Calculated properties

compound	symmetry	method	remark	E(α = 1 μm⁻¹) [eV]
layered alpha-LiAlO<sub>2</sub>	-	an independent-particle absorption spectrum (r2SCAN, shifted to HSE06's gap)	by direct transitions alone, 0.11 eV above the indirect gap	8.54
ThCl4	I41/a	r2SCAN+rVV10 with independent particles and HSE06's gap, where absorption reaches 1 per μm	-	5.51
K<sub>2</sub>In<sub>2</sub>SiS<sub>4</sub>	P2<sub>1</sub>	r2SCAN with independent particles and HSE06's gap, where absorption reaches 1 per μm	by direct transitions alone, 0.07 eV above the indirect gap	2.52
PtSc<sub>6</sub>Cl<sub>10</sub> (platinum scandium chloride)	P-1	r2SCAN+rVV10 with independent particles and HSE06's gap, where absorption reaches 1 per μm	by direct transitions alone, 0.09 eV above the indirect gap	1.33